Simulation summary

formula, space group, system, functional, remark, result
the reaction MoCl5* + SiH3* → MoCl4* + SiH3Cl* on Si-terminated Mo3Si(110), -, -, rev-vdW-DF2, "this method missed its lab check; close to its periodic image, so may depend on the cell's size", E_act vs. separately adsorbed reactants 0.88 eV
homogeneous gas reaction WOF₄ + SiCl₂ → WO(SiCl₂F)F₃ (bond insertion), -, -, transition-state theory with Eckart tunneling on PBE0-D3(BJ)//ωB97X-D3(BJ), "the same calculation in ωB97M-V missed its lab check on rates; overstated, as the saddle lies below the reactants; may be far slower at low pressure", "log10 rate constant (cm3 molecule-1 s-1, 100 °C, high-P limit) -12.4; log10 rate constant (cm3 molecule-1 s-1, 200 °C, high-P limit) -12.9; log10 rate constant (cm3 molecule-1 s-1, 300 °C, high-P limit) -13.2; log10 rate constant (cm3 molecule-1 s-1, 400 °C, high-P limit) -13.4"
reaction Ru(PhEt)(chd)* + O* → Ru(cyclo[CH2CHCHCHCHCH])(PhEt)* + OH* on Ru(10-15), -, "PhEt: ethylbenzene, chd: 1,3-cyclohexadiene", rev-vdW-DF2, "this method missed its lab check; a bond is so stretched that an adsorbate may be little more than its pieces; the barrier may be far too high, as the path may not begin at the reactant's lowest pose", E_act vs. separately adsorbed reactants 1.47 eV
"HfCl4 adsorbed on hydroxylated MgO(111), with 13.1 bridging OH per nm²", -, "coverage 1.09 per nm², intact", r2SCAN+rVV10, -, "shortest bond from adsorbate Hf to surface O 2.21 Å; length of the shortest O-H···Cl H-bond, measured from the surface H atom to the acceptor 2.05 Å; largest change in Hf-Cl bond length on adsorption 0.217 Å"
beta-Ga₂O₃, C2/m, "vacancy–Ti defect pair (VGa–TiGa), charge 0, spin 1, on the Ga site with 4 O at a mean 1.84 Å and the Ga site with 4 O at a mean 1.84 Å, about C2h symmetry, nucleus: O with 2 Ga at 1.98 Å, with the most spin, mean of 2 alike", HSE06, -, ¹⁷O A-tensor eigenvalue of smallest magnitude 44.2 MHz; ¹⁷O HFC principal value A_ii (second largest in magnitude) 45.4 MHz; ¹⁷O A-tensor eigenvalue of largest magnitude -159 MHz; core correction A_1c to the ¹⁷O Fermi-contact hyperfine coupling 58.2 MHz
amorphous-phase InGaZnO₄, -, "O atom (neighbours Ga at 1.93 Å (which has 4 O), Ga at 1.99 Å (5 O), Zn at 2.11 Å (5 O), In at 2.17 Å (3 O); 3.02 Å from the defect) at an O vacancy holding one H (charge 0; as H on metal; the missing O was bonded to 1 In and 3 Zn; nearest metals In at 1.6 Å, Zn at 2.2 Å, Zn at 2.3 Å, Zn at 3.0 Å and In at 3.2 Å)", r2SCAN, a learned potential made the glass; it may ionize in a larger cell; this form is never the stable one in HSE06, integrated s spin density within the atom's PAW sphere 0.005 electrons; p-projected spin density integrated over the atomic PAW sphere 0.039 electrons
3C-SiC, -, "C interstitial (Cᵢ), 3C polytype, charge +1, spin 1/2, about D2 symmetry, nucleus: Si with 4 C at 1.83 to 1.87 Å, 1.83 Å from the atom with the most spin, mean of 4 alike", HSE06, the isotropic part lacks core polarization, ²⁹Si principal hyperfine coupling constant (smallest in magnitude) -43.6 MHz; ²⁹Si principal hyperfine coupling constant (intermediate in magnitude) -44.2 MHz; ²⁹Si principal hyperfine coupling constant of largest magnitude -58.6 MHz
amorphous-phase In₂O₃, -, "O atom (bonded to 3 In; 3.37 Å from the defect) at an O vacancy holding one H (charge +1; as H on metal; the missing O was bonded to 4 In; nearest metals In at 2.2 Å, In at 2.2 Å, In at 2.4 Å, In at 2.6 Å and In at 3.6 Å)", r2SCAN, "not checked against measurements; a learned potential made the glass; includes a lasting rearrangement of the glass; without the cell's charged background, about 0.2 eV higher per unit of positive charge; with the core hole its sign may differ", "initial-state O 1s binding energy relative to the average for oxygen in the defect-free film -0.71 eV; O 1s binding energy shift in the initial-state approximation, relative to the same atom without the defect 0.01 eV"